Computed values

| formula | case | functional | remark | result |
|---|---|---|---|---|
| rock salt magnesium oxide | In_i diffusion, path: the lowest for long-range travel, charge +1 | hybrid DFT (HSE06) | a rival form or path lies close; not checked against measurements | lowest principal component of the activation elastic dipole tensor, transition state minus the orientation average of the ground state (positive if the crystal expands) -11.3 eV; ΔP_2 (ΔP_1 ≤ ΔP_2 ≤ ΔP_3), principal values of the saddle-point elastic dipole minus the orientation-averaged ground-state dipole, positive = expansive 6.4 eV; highest principal value of the activation elastic dipole tensor (saddle point minus orientation-averaged ground state, positive for expansion) 15.0 eV |
| diamond (carbon) | substitutional zinc (Zn_C) | hybrid DFT (HSE06) | the host's gap may be too narrow | E(+/0) - E_VBM 1.01 eV; E_CBM - E(+/0) 4.29 eV; E(0/−) - E_VBM 1.92 eV; E_CBM - E(0/−) 3.37 eV; E(−/2−) - E_VBM 3.02 eV; E_CBM - E(−/2−) 2.28 eV |